Calculated properties

With r2SCAN+rVV10 shifted to the HSE06 gap, we obtain for CoYCsSe3 (Cmcm, no. 63) a theoretical absorption edge offset above E_g of 0.13 eV, a lowest photon energy with direct absorption coefficient α_dir ≥ 10 μm⁻¹ of 2.59 eV, an α_dir(589 nm) of 0.00 per μm and an ideal solar conversion efficiency of a 0.5 micron thick PV cell without phonon-assisted absorption of 14.3 %.
Calculations on Na4MnGe2Se6 (C2) with r2SCAN shifted to the HSE06 gap yield a theoretical absorption edge offset above E_g of 0.16 eV, a lowest photon energy with direct absorption coefficient α_dir ≥ 10 μm⁻¹ of 3.14 eV, an α_dir(589 nm) of 0.00 per μm and an ideal solar conversion efficiency of a 0.5 micron thick PV cell without phonon-assisted absorption of 6.5 %.
Calculations on CsRbGa3 (I4/mmm) with r2SCAN shifted to the HSE06 gap yield a theoretical absorption edge offset above E_g of 0.85 eV, a lowest photon energy with direct absorption coefficient α_dir ≥ 10 μm⁻¹ of 1.31 eV, an α_dir(589 nm) of 51 per μm and an ideal solar conversion efficiency of a 0.5 micron thick PV cell without phonon-assisted absorption of 1.7 %.
Calculations on Bi2Pb2RbCs (Imm2, no. 44) with r2SCAN+rVV10 shifted to the HSE06 gap yield a theoretical absorption edge offset above E_g of 0.60 eV, a lowest photon energy with direct absorption coefficient α_dir ≥ 10 μm⁻¹ of 1.34 eV, an α_dir(589 nm) of 98 per μm and an ideal solar conversion efficiency of a 0.5 micron thick PV cell without phonon-assisted absorption of 10.9 %.
Calculations on TaInPdO6 (P4_2nm, no. 102) with r2SCAN shifted to the HSE06 gap yield a theoretical absorption edge offset above E_g of 0.30 eV, a lowest photon energy with direct absorption coefficient α_dir ≥ 10 μm⁻¹ of 3.18 eV, an α_dir(589 nm) of 0.00 per μm and an ideal solar conversion efficiency of a 0.5 micron thick PV cell without phonon-assisted absorption of 6.8 %.
Calculations on TaTiMnO6 (P4_2nm, no. 102) with r2SCAN+U shifted to the HSE06 gap yield a theoretical absorption edge offset above E_g of 0.09 eV, a lowest photon energy with direct absorption coefficient α_dir ≥ 10 μm⁻¹ of 3.92 eV, an α_dir(589 nm) of 0.00 per μm and an ideal solar conversion efficiency of a 0.5 micron thick PV cell without phonon-assisted absorption of 5.0 %.
Calculations on Ba3SiO (Pnma, no. 62) with r2SCAN+rVV10 shifted to the HSE06 gap yield a theoretical absorption edge offset above E_g of 0.05 eV, a lowest photon energy with direct absorption coefficient α_dir ≥ 10 μm⁻¹ of 1.19 eV, an α_dir(589 nm) of 47 per μm and an ideal solar conversion efficiency of a 0.5 micron thick PV cell without phonon-assisted absorption of 18.6 %.
With r2SCAN+rVV10 shifted to the HSE06 gap, we obtain for AlRb3Sb2 (Ibam, no. 72) a theoretical absorption edge offset above E_g of 0.35 eV, a lowest photon energy with direct absorption coefficient α_dir ≥ 10 μm⁻¹ of 1.95 eV, an α_dir(589 nm) of 14 per μm and an ideal solar conversion efficiency of a 0.5 micron thick PV cell without phonon-assisted absorption of 22.6 %.
With r2SCAN shifted to the HSE06 gap, we obtain for InCa6N5 (P6_3/mcm, no. 193) a theoretical absorption edge offset above E_g of 0.43 eV, a lowest photon energy with direct absorption coefficient α_dir ≥ 10 μm⁻¹ of 2.60 eV, an α_dir(589 nm) of 3.3 per μm and an ideal solar conversion efficiency of a 0.5 micron thick PV cell without phonon-assisted absorption of 18.8 %.
Calculations on CrNaCs2O4 (P2_1, no. 4) with r2SCAN+U shifted to the HSE06 gap yield a theoretical absorption edge offset above E_g of 0.10 eV, a lowest photon energy with direct absorption coefficient α_dir ≥ 10 μm⁻¹ of 2.52 eV, an α_dir(589 nm) of 0.00 per μm and an ideal solar conversion efficiency of a 0.5 micron thick PV cell without phonon-assisted absorption of 3.6 %.
Calculations on Ca2SrTe3 (Immm, no. 71) with r2SCAN+rVV10 shifted to the HSE06 gap yield a theoretical absorption edge offset above E_g of 0.97 eV, a lowest photon energy with direct absorption coefficient α_dir ≥ 10 μm⁻¹ of 3.45 eV, an α_dir(589 nm) of 0.00 per μm and an ideal solar conversion efficiency of a 0.5 micron thick PV cell without phonon-assisted absorption of 1.5 %.
With r2SCAN+rVV10 shifted to the HSE06 gap, we obtain for SmH2I (R-3m, no. 166) (remark: 4f levels left out) a theoretical absorption edge offset above E_g of 0.32 eV, a lowest photon energy with direct absorption coefficient α_dir ≥ 10 μm⁻¹ of 2.64 eV, an α_dir(589 nm) of 0.00 per μm and an ideal solar conversion efficiency of a 0.5 micron thick PV cell without phonon-assisted absorption of 8.5 %.
With r2SCAN+U+rVV10 shifted to the HSE06 gap, we obtain for Na2Mn2Br7 (C2/m) a theoretical absorption edge offset above E_g of 0.14 eV, a lowest photon energy with direct absorption coefficient α_dir ≥ 10 μm⁻¹ of 1.08 eV, an α_dir(589 nm) of 17 per μm and an ideal solar conversion efficiency of a 0.5 micron thick PV cell without phonon-assisted absorption of 22.5 %.
With r2SCAN+rVV10 shifted to the HSE06 gap, we obtain for PbCa2Se3 (Immm, no. 71) a theoretical absorption edge offset above E_g of 0.04 eV, a lowest photon energy with direct absorption coefficient α_dir ≥ 10 μm⁻¹ of 2.63 eV, an α_dir(589 nm) of 0.00 per μm and an ideal solar conversion efficiency of a 0.5 micron thick PV cell without phonon-assisted absorption of 11.6 %.
With r2SCAN shifted to the HSE06 gap with spin–orbit coupling, we obtain for orthorhombic cesium lead bromide a theoretical absorption edge offset above E_g of 0.15 eV, a lowest photon energy with direct absorption coefficient α_dir ≥ 10 μm⁻¹ of 2.82 eV, an α_dir(589 nm) of 2.6 per μm and an ideal solar conversion efficiency of a 0.5 micron thick PV cell without phonon-assisted absorption of 26.1 %.
With r2SCAN+rVV10 shifted to the HSE06 gap, we obtain for CuCs3Br5 (Ibam, no. 72) a theoretical absorption edge offset above E_g of 0.08 eV, a lowest photon energy with direct absorption coefficient α_dir ≥ 10 μm⁻¹ of 2.80 eV, an α_dir(589 nm) of 6.0 per μm and an ideal solar conversion efficiency of a 0.5 micron thick PV cell without phonon-assisted absorption of 24.4 %.
Calculations on CeBr3F (Pmma) with r2SCAN+rVV10 shifted to the HSE06 gap yield a theoretical absorption edge offset above E_g of 0.10 eV, a lowest photon energy with direct absorption coefficient α_dir ≥ 10 μm⁻¹ of 1.86 eV, an α_dir(589 nm) of 29 per μm and an ideal solar conversion efficiency of a 0.5 micron thick PV cell without phonon-assisted absorption of 27.9 %.
With r2SCAN shifted to the HSE06 gap, we obtain for P3TeO9 (Cc, no. 9) a theoretical absorption edge offset above E_g of 1.68 eV, a lowest photon energy with direct absorption coefficient α_dir ≥ 10 μm⁻¹ of 3.93 eV, an α_dir(589 nm) of 0.00 per μm and an ideal solar conversion efficiency of a 0.5 micron thick PV cell without phonon-assisted absorption of 0.1 %.
Calculations on Pu2CeNa3S6 (C2/m, no. 12) with r2SCAN shifted to the HSE06 gap yield a theoretical absorption edge offset above E_g of 0.42 eV, a lowest photon energy with direct absorption coefficient α_dir ≥ 10 μm⁻¹ of 3.85 eV, an α_dir(589 nm) of 0.00 per μm and an ideal solar conversion efficiency of a 0.5 micron thick PV cell without phonon-assisted absorption of 7.4 %.
Calculations on LiY2AgTe4 (P2/m) with r2SCAN+rVV10 shifted to the HSE06 gap yield a theoretical absorption edge offset above E_g of 0.80 eV, a lowest photon energy with direct absorption coefficient α_dir ≥ 10 μm⁻¹ of 2.57 eV, an α_dir(589 nm) of 0.42 per μm and an ideal solar conversion efficiency of a 0.5 micron thick PV cell without phonon-assisted absorption of 12.5 %.
With r2SCAN shifted to the HSE06 gap, we obtain for PdLi4SbO6 (C2, no. 5) a theoretical absorption edge offset above E_g of 0.11 eV, a lowest photon energy with direct absorption coefficient α_dir ≥ 10 μm⁻¹ of 2.71 eV, an α_dir(589 nm) of 0.00 per μm and an ideal solar conversion efficiency of a 0.5 micron thick PV cell without phonon-assisted absorption of 10.1 %.
With r2SCAN+rVV10 shifted to the HSE06 gap, we obtain for ordered Cd0.5Zn0.5Te (P3m1, no. 156) a theoretical absorption edge offset above E_g of 0.10 eV, a lowest photon energy with direct absorption coefficient α_dir ≥ 10 μm⁻¹ of 3.13 eV, an α_dir(589 nm) of 2.7 per μm and an ideal solar conversion efficiency of a 0.5 micron thick PV cell without phonon-assisted absorption of 25.0 %.
Calculations on molybdenum diselenide (P-6m2, no. 187) with r2SCAN+rVV10 shifted to the HSE06 gap yield a theoretical absorption edge offset above E_g of 0.10 eV, a lowest photon energy with direct absorption coefficient α_dir ≥ 10 μm⁻¹ of 1.95 eV, an α_dir(589 nm) of 13 per μm and an ideal solar conversion efficiency of a 0.5 micron thick PV cell without phonon-assisted absorption of 23.5 %.
Calculations on CrMg2Y3S8 (R-3m, no. 166) with r2SCAN shifted to the HSE06 gap yield a theoretical absorption edge offset above E_g of 0.37 eV, a lowest photon energy with direct absorption coefficient α_dir ≥ 10 μm⁻¹ of 2.91 eV, an α_dir(589 nm) of 0.00 per μm and an ideal solar conversion efficiency of a 0.5 micron thick PV cell without phonon-assisted absorption of 8.9 %.